GGA-PBEsol run on AuInSn (P42/mmc, tetragonal) finished: formation energy = -0.21 eV/atom